According to r2SCAN+rVV10, cesium tin oxide (Cs$_4$SnO$_4$) [P2$_1$/c] has a K/G of 2.89, a longitudinal elastic wave velocity (v$_l$) of 2.83 km s⁻¹, a transverse elastic wave velocity v$_t$ of 1.38 km s⁻¹, an average acoustic velocity of 1.55 km s⁻¹, a Debye temperature θ$_D$ of 157 K and a minimum lattice thermal conductivity of 0.36 W/(m·K).
At the r2SCAN level, magnesium copper silicide (MgCu$_2$Si$_2$) [I4/mmm] (remark: metallic, and in good metals electrons carry most of the heat) shows a K/G of 3.61, a longitudinal elastic wave velocity (v$_l$) of 5.68 km s⁻¹, a transverse elastic wave velocity v$_t$ of 2.56 km s⁻¹, an average acoustic velocity of 2.88 km s⁻¹, a Debye temperature θ$_D$ of 349 K and a minimum lattice thermal conductivity of 0.99 W/(m·K).
At the r2SCAN+rVV10 level, C10H4Br4N2 [P-1] shows a K/G of 1.93, a longitudinal elastic wave velocity (v$_l$) of 2.58 km s⁻¹, a transverse elastic wave velocity v$_t$ of 1.43 km s⁻¹, an average acoustic velocity of 1.59 km s⁻¹, a Debye temperature θ$_D$ of 191 K and a minimum lattice thermal conductivity of 0.49 W/(m·K).
At the r2SCAN level, Sc4HfAl3 [P4/mmm] (remark: metallic, and in good metals electrons carry most of the heat) shows a K/G of 1.77, a longitudinal elastic wave velocity (v$_l$) of 5.65 km s⁻¹, a transverse elastic wave velocity v$_t$ of 3.21 km s⁻¹, an average acoustic velocity of 3.56 km s⁻¹, a Debye temperature θ$_D$ of 389 K and a minimum lattice thermal conductivity of 0.90 W/(m·K).
According to r2SCAN, Sr2Rh2Ga3 [C2/m] (remark: metallic, and in good metals electrons carry most of the heat) has a K/G of 2.12, a longitudinal elastic wave velocity (v$_l$) of 4.27 km s⁻¹, a transverse elastic wave velocity v$_t$ of 2.30 km s⁻¹, an average acoustic velocity of 2.57 km s⁻¹, a Debye temperature θ$_D$ of 276 K and a minimum lattice thermal conductivity of 0.64 W/(m·K).
At the r2SCAN level, nickel aluminum germanide (Ni$_2$AlGe$_3$) [C222$_1$] (remark: metallic, and in good metals electrons carry most of the heat) shows a K/G of 1.61, a longitudinal elastic wave velocity (v$_l$) of 5.90 km s⁻¹, a transverse elastic wave velocity v$_t$ of 3.44 km s⁻¹, an average acoustic velocity of 3.81 km s⁻¹, a Debye temperature θ$_D$ of 468 K and a minimum lattice thermal conductivity of 1.2 W/(m·K).
At the r2SCAN+rVV10 level, C8H10MnN12 [P-1] shows a K/G of 2.11, a longitudinal elastic wave velocity (v$_l$) of 3.93 km s⁻¹, a transverse elastic wave velocity v$_t$ of 2.12 km s⁻¹, an average acoustic velocity of 2.37 km s⁻¹, a Debye temperature θ$_D$ of 327 K and a minimum lattice thermal conductivity of 0.98 W/(m·K).
According to r2SCAN, scandium gold sulfide (Sc$_2$AuS) [Cmcm] (remark: metallic, and in good metals electrons carry most of the heat) has a K/G of 2.37, a longitudinal elastic wave velocity (v$_l$) of 4.91 km s⁻¹, a transverse elastic wave velocity v$_t$ of 2.55 km s⁻¹, an average acoustic velocity of 2.85 km s⁻¹, a Debye temperature θ$_D$ of 317 K and a minimum lattice thermal conductivity of 0.78 W/(m·K).
At the r2SCAN level, EuMgPb intermetallic [Pnma] (remark: metallic, and in good metals electrons carry most of the heat) shows a K/G of 1.43, a longitudinal elastic wave velocity (v$_l$) of 3.18 km s⁻¹, a transverse elastic wave velocity v$_t$ of 1.92 km s⁻¹, an average acoustic velocity of 2.12 km s⁻¹, a Debye temperature θ$_D$ of 205 K and a minimum lattice thermal conductivity of 0.41 W/(m·K).
According to r2SCAN, Sr2Ca4La [P3m1] (remark: metallic, and in good metals electrons carry most of the heat) has a K/G of 1.84, a longitudinal elastic wave velocity (v$_l$) of 3.44 km s⁻¹, a transverse elastic wave velocity v$_t$ of 1.93 km s⁻¹, an average acoustic velocity of 2.15 km s⁻¹, a Debye temperature θ$_D$ of 178 K and a minimum lattice thermal conductivity of 0.32 W/(m·K).
As measured, CoSe2 (phase not stated) has a Debye temperature of 340 K (single crystal, calorimetric). According to r2SCAN, orthorhombic CoSe2 [Pnnm] (remark: metallic, and in good metals electrons carry most of the heat) has a K/G of 1.92, a longitudinal elastic wave velocity (v$_l$) of 4.95 km s⁻¹, a transverse elastic wave velocity v$_t$ of 2.74 km s⁻¹, an average acoustic velocity of 3.05 km s⁻¹, a Debye temperature θ$_D$ of 351 K and a minimum lattice thermal conductivity of 0.86 W/(m·K).
At the r2SCAN+U level, SrMnP$_2$O$_8$ [P$\bar{3}$] shows a K/G of 1.31, a longitudinal elastic wave velocity (v$_l$) of 5.81 km s⁻¹, a transverse elastic wave velocity v$_t$ of 3.57 km s⁻¹, an average acoustic velocity of 3.94 km s⁻¹, a Debye temperature θ$_D$ of 515 K and a minimum lattice thermal conductivity of 1.4 W/(m·K).